Calculated properties

formula; space group; system; method; result
Mg2Cd2HgTe5; Imm2, No. 44; (100) biaxial strain, ε = +0.8%; r2SCAN meta-GGA; "ΔE vs. the undeformed cell 0.887 meV/atom; average in-plane stress (tensile positive) 0.508 GPa"
KAgPtF6; P312, No. 149; -; HSE06 hybrid DFT; theoretical smallest direct gap 4.174 eV
CsK2Rb2F5; C2/m, No. 12; under uniaxial strain of -2% in the [001] direction; HSE06 hybrid DFT; theoretical band gap 7.70 eV
Au2N2C2SO; Pm; -; optPBE-vdW; lowest optical phonon frequency at Γ (imaginary shown as negative) 44.47 1/cm